| Compound | System | Functional | Remark | Result |
|---|---|---|---|---|
| gas-phase reaction SiMe(OMe)3 → SiHMe(OMe)2 + HCHO | - | ωB97M-V//PBE0-D3(BJ) | not checked against measurements | ΔH_298K for the reaction 206.1 kJ/mol; ΔG (298 K, 1 bar) 159 kJ/mol; ΔG (500 K, 1 bar) 126 kJ/mol; ΔG (700 K, 1 bar) 92 kJ/mol |
| gas-phase reaction In(OtBu)3 + NH3 → In(NH2)(OtBu)2 + tBuOH | - | PBE0-D3(BJ) | not checked against measurements | ΔH_298K for the reaction 24.5 kJ/mol; entropy of reaction, ΔS$_{rxn}$ (T = 298 K, P = 1 bar) 53 J/(mol K) |
| gas-phase reaction Zr(NHMe)(NMe2)3 → ZrH(NMe2)3 + HN=CH2 | - | CCSD(T)//PBE0-D3(BJ) | not checked against measurements | ΔH_298K for the reaction 190.8 kJ/mol |
| gas-phase reaction BBr3 → BBr2 + Br | - | ωB97M-V//PBE0-D3(BJ) | not checked against measurements | ΔH_298K of reaction 410.6 kJ/mol |
| gas-phase reaction Al(C2H5)2I → Al(C2H5)(CH2)I + CH3 | - | RPBE//PBE0-D3(BJ) | not checked against measurements | ΔH_298K of reaction 310.4 kJ/mol |
| gas-phase reaction Al(acac)Cl2 → AlCl2 + acac | acac: acetylacetonate | optB88-vdW//PBE0-D3(BJ) | not checked against measurements | ΔH_298K of reaction 557.9 kJ/mol |
| gas-phase reaction Ni(acac)2 → Ni(CH3C(O)CHCO)(acac) + CH3 | acac: acetylacetonate | ωB97M-V//PBE0-D3(BJ) | not checked against measurements; spin-contaminated; a ground state's spin is unsure | ΔH_298K of reaction 329.1 kJ/mol |
| gas-phase reaction Sb(NMe2)3 + H2O → Sb(NMe2)2(OH) + HNMe2 | - | ωB97M-V//PBE0-D3(BJ) | not checked against measurements | ΔH_298K for the reaction -27.6 kJ/mol; ΔG (298 K, 1 bar) -37 kJ/mol; ΔG (500 K, 1 bar) -44 kJ/mol; ΔG (700 K, 1 bar) -52 kJ/mol |
| gas-phase reaction WOBr4 + SiH4 → W(O)HBr3 + SiH3Br | - | CCSD(T)//PBE0-D3(BJ) | not checked against measurements | ΔH_298K for the reaction -11.6 kJ/mol |
| gas-phase reaction CH3CHCHN(CH3)CH3 → CH3CHCHNCH3 + CH3 | - | optB88-vdW//PBE0-D3(BJ) | - | ΔH_298K of reaction 259.1 kJ/mol |
| the gas-phase silylation AlH(CH3)2 + SiH4 → Al(SiH3)(CH3)2 + H2 | - | PBE0-D3(BJ)//ωB97X-D3(BJ) | not checked against measurements | 298 K reaction enthalpy 1.2 kJ/mol |
| gas-phase reaction Al(iPr-amd)Cl2 → AlCl2 + iPr-amd | iPr-amd: N,N'-diisopropylacetamidinate | CCSD(T)//PBE0-D3(BJ) | not checked against measurements | ΔH_298K of reaction 529.9 kJ/mol |
| the gas-phase ligand exchange SiHCl3 + AlCl3 → SiCl4 + AlHCl2 | - | r²SCAN-D4//ωB97X-D3(BJ) | not checked against measurements | 298 K reaction enthalpy 60.2 kJ/mol |
| gas-phase reaction NiI2 + SiH4 → NiHI + SiH3I | - | ωB97M-V//PBE0-D3(BJ) | not checked against measurements | ΔH_298K for the reaction 86.6 kJ/mol; ΔG (298 K, 1 bar) 76 kJ/mol; ΔG (500 K, 1 bar) 67 kJ/mol; ΔG (700 K, 1 bar) 57 kJ/mol |
| gas-phase reaction Zn(iPr)2 + NH3 → Zn(iPr)(NH2) + C3H8 | - | PBE0-D3(BJ) | not checked against measurements | ΔH_298K for the reaction -54.3 kJ/mol; entropy of reaction, ΔS$_{rxn}$ (T = 298 K, P = 1 bar) 27 J/(mol K) |
| vapor-phase conversion of MoO$_{2}$I$_{2}$ and CH$_{3}$ into MoO$_{2}$I and CH$_{3}$I by an abstraction mechanism | - | r²SCAN-D4//ωB97X-D3(BJ) | the same calculation in ωB97M-V missed its lab check on transition metals' reaction enthalpies | 298 K reaction enthalpy 75.4 kJ/mol |
| the gas-phase oxidative addition Ir(CH2CHCH2)(CO)3 + HCl → IrH(CH2CHCH2)Cl(CO)3 | - | PBE0-D3(BJ)//ωB97X-D3(BJ) | the same calculation in ωB97M-V missed its lab check on transition metals' reaction enthalpies; the path may end in a higher isomer of the product | 298 K reaction enthalpy -16.0 kJ/mol |
| gas-phase oxidative addition of HI to Ru(C$_{6}$H$_{6}$) to form RuH(C$_{6}$H$_{6}$)I | - | PBE0-D3(BJ)//ωB97X-D3(BJ) (ωB97X-V for some structures) | the same calculation in ωB97M-V missed its lab check on transition metals' reaction enthalpies | 298 K reaction enthalpy -257.9 kJ/mol |
| the gas-phase oxidative addition Mo(CH2CHCH2)Cp(CO) + CH3OH → MoH(CH2CHCH2)(CH3O)Cp(CO) | - | ωB97M-V//ωB97X-D3(BJ) | this method missed its lab check on transition metals' reaction enthalpies | 298 K reaction enthalpy -51.5 kJ/mol; ΔG$_{r}$ at 1 bar and 100 °C 17.9 kJ/mol; ΔG$_{r}$ at 1 bar and 200 °C 36.4 kJ/mol; ΔG$_{r}$ at 1 bar and 300 °C 54.7 kJ/mol; ΔG$_{r}$ at 1 bar and 400 °C 72.8 kJ/mol |
| the gas-phase reaction GaI3 + NH3 → GaI2(NH2) + HI | - | CCSD(T)//PBE0-D3(BJ) | not checked against measurements | ΔH_298K for the reaction 75.9 kJ/mol |
| gas-phase reaction VO(OiPr)3 + NH3 → VO(NH2)(OiPr)2 + iPrOH | - | CCSD(T)//PBE0-D3(BJ) | not checked against measurements | ΔH_298K for the reaction 62.3 kJ/mol |
| the gas-phase reaction SnH3(NiPr2) → SnH4 + iPrN=CMe2 | - | ωB97M(2)//PBE0-D3(BJ) | not checked against measurements | ΔH_298K for the reaction 52.6 kJ/mol |
| gas-phase reaction AlMe2(nPr) → AlHMe2 + propene | - | CCSD(T)//PBE0-D3(BJ) | not checked against measurements | ΔH_298K for the reaction 107.0 kJ/mol |
| gas-phase reaction BH2(iBu) → BH3 + Me2C=CH2 | - | r²SCAN-D4//PBE0-D3(BJ) | not checked against measurements | ΔH_298K for the reaction 126.1 kJ/mol |